Formula, Symmetry, Method, Result
AlRh₃Y₂, R3̄m, r2SCAN meta-GGA, Fermi-level density of states 0.42 per eV per atom
ZnNiYSi₂, I4̄m2, r2SCAN meta-GGA, principal EFG component Vzz at the Y site 1.28 ×10²¹ V/m²; Y-site field-gradient asymmetry parameter 0.00; principal EFG component Vzz at the Ni site -0.93 ×10²¹ V/m²; Ni-site field-gradient asymmetry parameter 0.00; magnitude of the Ni quadrupole coupling constant 3.66 MHz; highest pure quadrupole resonance frequency of nickel 1.83 MHz